Simulation summary

| Compound | Space group | Method | Bulk modulus [GPa] |
|---|---|---|---|
| ordered InP₀.₇₅Sb₀.₂₅ | R3m, no. 160 | DFT-PBEsol | 58 |
| ordered Ga₀.₂₅Al₀.₇₅As₀.₅Sb₀.₅ | P4̄m2, no. 115 | DFT-PBEsol | 62 |
| GaPdHf | P6̄m2, no. 187 | DFT-PBEsol | 148 |
| CdSr₂TeO₆ | Fm3̄m, no. 225 | DFT-PBEsol | 131 |
| D019 YMg3 | P63/mmc | DFT-PBEsol | 43 |
| AgKCsSb | Ama2, no. 40 | PET-OMAD-S (machine-learned potential) | 16 |
| WCd₃N₄ | I4̄2m, no. 121 | PET-OMAD-S (machine-learned potential) | 126 |
| Na2AgBi | Cmcm | DFT-r2SCAN | 24 |
| Ti₂HfSe₆ | R3̄, no. 148 | rVV10 | 37 |
| SrH₄O₂Br₂ | C2/m, no. 12 | DFT-HSE06 | 10 |
| Sc2CoNi5B4 | Cmmm | MACE-MPA-0 (machine-learned potential) | 200 |
| CuAuCl₆ | R3̄, no. 148 | PET-MAD-S 1.6 (machine-learned potential) | 28 |
| Zn₂CdSSe₂ | Cm, no. 8 | DFT-PBEsol | 64 |
| InCuPd₂ | I4/mmm, no. 139 | DFT-PBEsol | 164 |
| NaAgYInI6 | R3 | PET-OMat-S (machine-learned potential) | 14 |
| InPd₂F₈ | C2/m, no. 12 | DFT-HSE06 | 40 |
| LaSr | P6̄m2, no. 187 | DFT-PBEsol | 21 |
| W₃NbCN₃ | Pmm2, no. 25 | PET-OMat-S (machine-learned potential) | 358 |
| ZnSiSbAs | I2₁2₁2₁, no. 24 | PET-MAD-S 1.6 (machine-learned potential) | 60 |
| Sn₂PdSrSi | I4mm, no. 107 | DFT-PBEsol | 74 |
| SnGaNaO₄ | I4̄, no. 82 | DFT-PBEsol | 40 |
| Zr₂HfLi₃Se₆ | P3̄1m, no. 162 | DFT-HSE06 | 57 |
| InCr₂B₂ | Cmmm, no. 65 | DFT-PBEsol | 197 |
| ordered RbNa₀.₅Li₀.₅ZnO₂ | Cm, no. 8 | DFT-PBEsol | 43 |